Al2NP in P-3m1 was studied in LDA (VWN), where its N(E) within ~0.2 eV of EF equals 0.297 states/eV per atom and its average electron speed at the Fermi level equals 9.962 10⁵ m/s.